Simulation summary

| Formula | Space group | Theory | Quadrupole coupling size (In) [MHz] | Highest NQR line (In) [MHz] | Field gradient Vzz (Bi) [×10²¹ V/m²] | Field gradient's asymmetry (Bi) | Quadrupole coupling size (Bi) [MHz] | Highest NQR line (Bi) [MHz] |
|---|---|---|---|---|---|---|---|---|
| Ti$_2$Pd$_2$InBi | #122 | r²SCAN | 26.1 | 4.35 | 4.97 | 0.00 | 50.7 | 8.45 |